SrPdIn in Pnma (DFT-r2SCAN optimised structure, b0 < a0 < c0) was studied in hybrid DFT (HSE06), where its average Fermi velocity equals 6.70 ×10⁵ m/s. K3Au5Pb in Imma (r²SCAN geometry, a < c < b setting) was studied in r2SCAN+SOC, where its average Fermi velocity equals 5.03 ×10⁵ m/s. Within DFT (PBEsol), NbSe3 in P21/m (r2SCAN structure, axes b < a < c) (remark: without dispersion, so weakly bound layers or chains may lie too far apart) is found to have an average Fermi velocity of 3.80 ×10⁵ m/s. SnNb3S6 in P63/mcm (at the r2SCAN equilibrium geometry) was studied in hybrid DFT (HSE06), where its average Fermi velocity equals 4.57 ×10⁵ m/s. Heusler Ni2TiGa in Fm-3m (at the r2SCAN equilibrium geometry) was studied in LAK (remark: the lattice has imaginary phonons at 295 K in one or more functionals), where its average Fermi velocity equals 3.11 ×10⁵ m/s. Within hybrid DFT (HSE06), SrAg2 in Imma (r2SCAN structure, axes a < b < c) is found to have an average Fermi velocity of 8.75 ×10⁵ m/s. polarite (Pd2PbBi) (DFT-r2SCAN optimised structure, b0 < a0 < c0) was studied in DFT (PBEsol), where its average Fermi velocity equals 6.01 ×10⁵ m/s. Within LAK, IrIn3 in Pnma (r²SCAN geometry, c < a < b setting) is found to have an average Fermi velocity of 5.84 ×10⁵ m/s. Within DFT (r2SCAN), A15 Nb3Si in Pm-3n (at the r2SCAN equilibrium geometry) (remark: the lattice has imaginary phonons at 295 K in one or more functionals) is found to have an average Fermi velocity of 3.10 ×10⁵ m/s. Nb3B4 in Immm (r2SCAN structure, axes a < b < c) was studied in r2SCAN+SOC, where its average Fermi velocity equals 7.22 ×10⁵ m/s. Pd2Al in Pnma (DFT-r2SCAN optimised structure, b0 < a0 < c0) was studied in r2SCAN+SOC, where its average Fermi velocity equals 6.50 ×10⁵ m/s. β-NbPd3 (r²SCAN geometry, c < a < b setting) was studied in hybrid DFT (HSE06), where its average Fermi velocity equals 4.90 ×10⁵ m/s. Within DFT (r2SCAN), CdPd3O4 in Pm-3n (r2SCAN structure) (remark: it has a gap, or nearly one, in some functional, so may be no metal) is found to have an average Fermi velocity of 2.04 ×10⁵ m/s. Within DFT (PBEsol), Y2CdGe2 in P4/mbm (at the r2SCAN equilibrium geometry) is found to have an average Fermi velocity of 4.99 ×10⁵ m/s. Pd2As in Cmc21 (r2SCAN structure, axes a < c < b) was studied in DFT (r2SCAN), where its average Fermi velocity equals 4.53 ×10⁵ m/s. Within DFT (r2SCAN), Heusler LuPd2Sn (at the r2SCAN equilibrium geometry) is found to have an average Fermi velocity of 6.73 ×10⁵ m/s. Within DFT (PBEsol), L12 NbRh3 (at the r2SCAN equilibrium geometry) is found to have an average Fermi velocity of 6.08 ×10⁵ m/s. Ta3Sn in Pm-3n (at the r2SCAN equilibrium geometry) was studied in LAK, where its average Fermi velocity equals 3.71 ×10⁵ m/s. La3Tl5 in Cmcm (r2SCAN structure, axes b < a < c) was studied in hybrid DFT (HSE06), where its average Fermi velocity equals 4.12 ×10⁵ m/s. L12 LaTl3 (at the r2SCAN equilibrium geometry) was studied in r2SCAN+SOC, where its average Fermi velocity equals 6.56 ×10⁵ m/s. Within hybrid DFT (HSE06), LaCu2Si2 in I4/mmm (at the r2SCAN equilibrium geometry) is found to have an average Fermi velocity of 9.23 ×10⁵ m/s. CaPtSi in P213 (at the r2SCAN equilibrium geometry) was studied in r2SCAN+SOC, where its average Fermi velocity equals 5.93 ×10⁵ m/s. MgZn2-type KPb2 (at the r2SCAN equilibrium geometry) was studied in hybrid DFT (HSE06), where its average Fermi velocity equals 9.14 ×10⁵ m/s. Lu3Ni6Si2 in Im-3m (at the r2SCAN equilibrium geometry) was studied in hybrid DFT (HSE06), where its average Fermi velocity equals 4.17 ×10⁵ m/s.